{"formula": "amorphous phase of SiO2", "case": "one triplet O2 molecule, at one cell's bottleneck, in a ring of 8 Si and 8 O atoms, centred 2.06 Å from the nearest atom of the undisturbed glass, closest contact O to O 2.56 Å, at the transition state", "xc": "r²SCAN+rVV10", "remark": "a learned potential made the glass; the search can miss sites where the gas takes an electron or reacts", "harmonic wavenumber of the guest with the glass held still (highest mode) [cm-1]": 1630, "harmonic wavenumber of the guest with the glass held still (2nd highest mode) [cm-1]": 250, "harmonic wavenumber of the guest with the glass held still (3rd highest mode) [cm-1]": 230, "harmonic wavenumber of the guest with the glass held still (4th highest mode) [cm-1]": 190, "harmonic wavenumber of the guest with the glass held still (5th highest mode) [cm-1]": 140}
{"formula": "hydrogenated amorphous carbon with 36 atomic percent hydrogen (simulated as C96H54)", "case": "one H2 molecule, at one cell's bottleneck, in a ring of 23 C atoms, centred 1.64 Å from the nearest atom of the undisturbed glass, closest contact H to H 1.73 Å, at the transition state", "xc": "r²SCAN+rVV10", "remark": "the glass is a bond-switching model", "harmonic wavenumber of the guest with the glass held still (highest mode) [cm-1]": 4450, "harmonic wavenumber of the guest with the glass held still (2nd highest mode) [cm-1]": 860, "harmonic wavenumber of the guest with the glass held still (3rd highest mode) [cm-1]": 640, "harmonic wavenumber of the guest with the glass held still (4th highest mode) [cm-1]": 440, "harmonic wavenumber of the guest with the glass held still (5th highest mode) [cm-1]": 400}
{"formula": "amorphous Si4O5N2", "case": "one triplet O2 molecule, at one cell's bottleneck, in a ring of 7 Si, 3 N and 4 O atoms, centred 2.1 Å from the nearest atom of the undisturbed glass, closest contact O to O 2.40 Å, at the transition state", "xc": "r²SCAN+rVV10", "remark": "a learned potential made the glass; the search can miss sites where the gas takes an electron or reacts", "harmonic wavenumber of the guest with the glass held still (highest mode) [cm-1]": 1580, "harmonic wavenumber of the guest with the glass held still (2nd highest mode) [cm-1]": 350, "harmonic wavenumber of the guest with the glass held still (3rd highest mode) [cm-1]": 310, "harmonic wavenumber of the guest with the glass held still (4th highest mode) [cm-1]": 230, "harmonic wavenumber of the guest with the glass held still (5th highest mode) [cm-1]": 180}
{"formula": "carbon-doped oxide (SiCOH) with two CH3 for every three Si (amorphous Si27C18O45H54 model)", "case": "one HCl molecule, most favorable site in one cell, center to nearest glass atom 2.73 Å before insertion, shortest contact after insertion 1.92 Å for H–O, no thermal motion", "xc": "r²SCAN+rVV10", "remark": "the glass is a bond-switching model", "harmonic wavenumber of the guest with the glass held still (highest mode) [cm-1]": 2670, "harmonic wavenumber of the guest with the glass held still (2nd highest mode) [cm-1]": 460, "harmonic wavenumber of the guest with the glass held still (3rd highest mode) [cm-1]": 420, "harmonic wavenumber of the guest with the glass held still (4th highest mode) [cm-1]": 100, "harmonic wavenumber of the guest with the glass held still (5th highest mode) [cm-1]": 90, "harmonic wavenumber of the guest with the glass held still (6th highest mode) [cm-1]": 70}
{"formula": "amorphous organosilicate dielectric (SiCOH) with a CH2 bridge fraction of 0.25 (model composition Si32C16O48H32)", "case": "one HF molecule, most favorable site in one cell, center to nearest glass atom 2.44 Å before insertion, shortest contact after insertion 1.72 Å for H–O, no thermal motion", "xc": "r²SCAN+rVV10", "remark": "the glass is a bond-switching model", "harmonic wavenumber of the guest with the glass held still (highest mode) [cm-1]": 3540, "harmonic wavenumber of the guest with the glass held still (2nd highest mode) [cm-1]": 770, "harmonic wavenumber of the guest with the glass held still (3rd highest mode) [cm-1]": 610, "harmonic wavenumber of the guest with the glass held still (4th highest mode) [cm-1]": 180, "harmonic wavenumber of the guest with the glass held still (5th highest mode) [cm-1]": 100, "harmonic wavenumber of the guest with the glass held still (6th highest mode) [cm-1]": 50}
{"formula": "a-SiOCN containing 11 at.% H (Si40O40N18C10H14 cell)", "case": "one He atom, at one cell's bottleneck, in a ring of 9 Si, 1 C, 3 N and 5 O atoms, centred 2.14 Å from the nearest atom of the undisturbed glass, closest contact He to H 2.19 Å, at the transition state", "xc": "r²SCAN+rVV10", "remark": "the glass is a bond-switching model", "harmonic wavenumber of the guest with the glass held still (highest mode) [cm-1]": 460, "harmonic wavenumber of the guest with the glass held still (2nd highest mode) [cm-1]": 140}
{"formula": "amorphous hydrogenated silicon carbonitride (a-SiCN:H) containing 21 at.% hydrogen (Si46N32C26H28 model)", "case": "one NH3 molecule, most favorable site in one cell, center to nearest glass atom 0.46 Å before insertion, shortest contact after insertion 1.43 Å for H–N, no thermal motion", "xc": "r²SCAN+rVV10", "remark": "the glass is a bond-switching model; bonds of the glass change; for the intact gas, which may also react with the glass; counted from a lower form of the glass", "harmonic wavenumber of the guest with the glass held still (7th highest mode) [cm-1]": 1090, "harmonic wavenumber of the guest with the glass held still (8th highest mode) [cm-1]": 940, "harmonic wavenumber of the guest with the glass held still (9th highest mode) [cm-1]": 670, "harmonic wavenumber of the guest with the glass held still (10th highest mode) [cm-1]": 620, "harmonic wavenumber of the guest with the glass held still (11th highest mode) [cm-1]": 470, "harmonic wavenumber of the guest with the glass held still (12th highest mode) [cm-1]": 250}